crystal  case  method  remark  result
P substituting for Si at the coincidence interface of Pnma NiSi(010) with two sheets of graphene  one solute atom per 1.13 nm², matched at 4:21 surface cells, rotated by 12.6°, graphene strained by 2.4% and 1%  r2SCAN+rVV10  not checked against measurements; an idealized interface, with no sites tried inside the graphene  solute binding energy at the most stable site relative to a substitutional site in bulk NiSi, negative if bound -0.74 eV
As substituting for Si at the coincidence interface of Pnma NiSi(010) with Ta-terminated WC-type TaN(0001)  substituting for Si 2.8 Å from the interface plane, one solute atom per 1.42 nm², matched at 5:19 surface cells, rotated by 7.4°, TaN strained by 3.5% and -3%  DFT-r2SCAN  not checked against measurements; an idealized interface, with no sites tried inside the TaN  E_seg vs. substitutional solute in bulk NiSi (E_seg < 0: segregation favored) -0.25 eV